crystal	method	E$_{form}$ [eV/atom]	measured
trigonal magnesium arsenide	r2SCAN meta-GGA	-0.76	Mg3As2 (cubic, Ia-3): formation enthalpy -421 kJ/mol